Simulation summary

hybrid DFT (HSE06) gives a Sn atom occupying a Ge lattice site (SnGe) in BaIn₄Ge₂ in P4₂/mnm (1/8 substitution) a substitutional energy of -0.2 eV.
BLYP predicts that a neutral Mo-site vacancy (VMo) in Ba₂MoO₄ in I4/mmm (35-atom supercell, elemental reference states) (remark: doubtful: it includes the strain energy of another functional's geometry) has an E_form of 1.3 eV.
hybrid DFT (HSE06) gives a Nb atom occupying a Ti lattice site (NbTi) (site 5 of 5) in Ti₅Ga₁₁ in P4mm (20% Nb doping) a N(E) within ~0.4 eV of EF of 0.274 states/eV per atom.
optB88-vdW gives CsCaSbBr₆ in P312 (remark: doubtful: it includes the strain energy of another functional's geometry) an E_form of -1.7 eV/atom.
DFT (r2SCAN) gives ordered AgAlSe₀.₅S₁.₅ in C2 an E_form of -0.9 eV/atom.
DFT (LDA) predicts that AsO₂ in Pnma has a calculated lowest direct band-gap energy E_dir of 3.680 eV.
EV93 predicts that B₄PAs₂Sb in Cm has a me* of 0.32 m0.
DFT-PBEsol gives Zr₂Ta₃Ge₄ in P2₁/c (remark: without LO-TO splitting) a highest-frequency Γ mode without LO–TO splitting of 288 cm-1.
DFT-PBEsol gives a Ta atom occupying a Ti lattice site (TaTi) (next to 12 Co and 4 Ti) in Ti₃NbCo₈ in Cm (1/9 substitution) (remark: doubtful: it relaxed to a cell whose proportions differ from the given one's by over 8%) a substitutional energy of 0.3 eV.
In experiments on HfMn (Fd-3m), a = 11.812 Å (Ti2Ni type). DFT (r2SCAN) gives HfMn in Fd-3m (remark: doubtful: the cells may be in different spin or electronic states, so their differences needn't come from the stated change) a unit-cell edge length a of 11.52 Å.
MS-B86bl predicts that TiPdNiAu in I4̄m2 has a N(E) within ~0.2 eV of EF of 0.379 states/eV per atom and an average band velocity magnitude at EF of 4.667 10⁵ m/s.
AM05 predicts that Ir substituting for Ag in AgCu2PS4 in Pmn21 (1 in 4) (remark: doubtful) has a calculated width of the largest electronic gap close to EF of 0.427 eV.
hybrid DFT (HSE06) gives Nb₃Ru in Cmcm a calculated band-gap energy of 0.0 eV.
SG4 gives the (11-20) surface of Cd4S3Te in R3m (6.3 Å film) an EA of 3.9 eV.
DFT-PBEsol predicts that the (10-10) surface of SrCu2Sn in P63/mmc (7.6 Å film) (remark: doubtful) has a N(E) within ~0.2 eV of EF of 0.605 states/eV per atom.
EAM (force field) gives ordered NiZr₀.₈₇₅Ti₀.₁₂₅ in I4/mmm a θD from elastic constants of 343.5 K.
v2-sregTM gives a (100)-oriented surface of Ti₂In₅ in P4/mbm (14.9 Å thick) a N(E) within ~0.2 eV of EF of 0.896 states/eV per atom.
DFT (r2SCAN) gives Ag₄Al₅ in P1̄ a unit-cell edge length a of 4.965 Å, a lattice parameter b of 4.987 Å, a cell parameter along the c axis of 7.325 Å, a density of 6.377 g/cm3, a mean nearest-neighbor separation of 2.753 Å and a minimum nearest-neighbour distance of 2.734 Å.
DFT (LDA) gives ZnCr2SnO6 in R3 a largest on-site spin moment of 2.752 μ_B.
MACE-MPA-0 (machine-learned potential) predicts that ordered YAgSe₀.₂₅S₀.₇₅Te in Cm has an E_form of -1.2 eV/atom.
hybrid DFT (HSE06) gives a (010)-oriented surface of Hf₃NbCN₂ in Imm2 (11.3 Å thick) a work function Φ of 3.1 eV.
DFT-PBEsol gives a (110)-oriented surface of ZrRuCoGa in F4̄3m (4.3 Å thick) a N(E) within ~0.2 eV of EF of 0.937 states/eV per atom.
PET-MAD-S 1.6 (machine-learned potential) predicts that MgLaCuP2 in P3m1 has a cell volume per atom of 21 Å^3/atom.
DFT (r2SCAN) predicts that a (001)-oriented surface of MnP-type RhSb (12.6 Å thick) has a work function Φ of 4.7 eV.
PBEsol+DMFT gives a (101̄0)-oriented surface of IrRh₂CoAl₄ in R3̄m (3.6 Å thick) a largest local d moment surviving at long times in the paramagnet of 1.609 μ_B, a maximum equal-time d-shell moment of 1.850 μ_B and a quasiparticle mass enhancement of 3.156.
MACE-MPA-0 (machine-learned potential) gives WMo₂Al₈ in C2/m a bulk modulus K of 152 GPa.
hybrid DFT (HSE06) predicts that a (101̄0)-oriented surface of BaCrS₃ in P6₃/mmc (17.1 Å thick) (remark: doubtful: it includes the strain energy of another functional's geometry) has an E_surf of 0.2 J/m^2.
SCAN+rVV10 predicts that NaMn₃O₆ in C2/m has a magnetic moment per atom of 0.8 μB per atom.
DFT (r2SCAN) predicts that a C atom occupying a N lattice site (CN) (next to 2 Ti and 2 Zr) in ZrTi₂N₄ in Cmcm (1/24 substitution) has a unit-cell edge length a of 2.985 Å, a lattice parameter b of 9.794 Å, a cell parameter along the c axis of 9.983 Å, an average bond length at the dopant site (4 nearest neighbors) of 2.097 Å and a volumetric strain based on volume per atom of 0.460 %.
rMS-RPBEl gives a (100)-oriented surface of CaPd₂PAs in I4mm (8.4 Å thick) (remark: doubtful: it includes the strain energy of another functional's geometry) an E_surf of 0.8 J/m^2.
DFT (r2SCAN) predicts that ordered Ga₀.₂Al₀.₈P₀.₄Sb₀.₆ in Cm has a calculated width of the largest electronic gap close to EF of 1.083 eV and a calculated energy separation between the highest filled and lowest empty states of 1.083 eV.
HISS predicts that a Ra atom occupying a K lattice site (RaK) (site 3 of 3) in K₂SO₃ in P3̄m1 (1/12 substitution) (remark: doubtful: the cell's symmetry or starting geometry may have kept it from a lower structure) has a calculated width of the largest electronic gap close to EF of 5.943 eV and a calculated energy separation between the highest filled and lowest empty states of 0.000 eV.